With r2SCAN+rVV10, we obtain for the etch step (*O)3ZrF + HCl(g) → (*O)2ZrClF···*OH (HCl adding across the Zr-O back bond; Zr in place of the reacting Si atom) on SiO<sub>2</sub>(101) surface in the α-cristobalite phase with a silanol number of 4.9 OH/nm² (single silanols) (1.63 nm² surface cell) a vacuum-aligned HOMO level of the starting slab of -8.23 eV, a pre-reaction lowest unoccupied energy level of the slab with respect to vacuum of -1.77 eV and a difference in outward supercell dipole between the transition state and the starting surface (TS minus surface) of -0.08 e Å.

Calculations on the etch step (*Si)SiBr3 + H2O(g) → *SiH + SiBr3(OH)(g) (H2O breaking the last Si-Si back bond) on Si(111) surface with each topmost Si atom bonded to one H atom (1.15 nm² surface cell) with r2SCAN+rVV10 (remark: its k-points omit Γ, so the gap may be too wide) yield a vacuum-aligned HOMO level of the starting slab of -5.34 eV, a pre-reaction lowest unoccupied energy level of the slab with respect to vacuum of -3.91 eV and a position of the slab's highest occupied electronic level after the step and loss of any gaseous product (vacuum level set to zero) of -5.05 eV.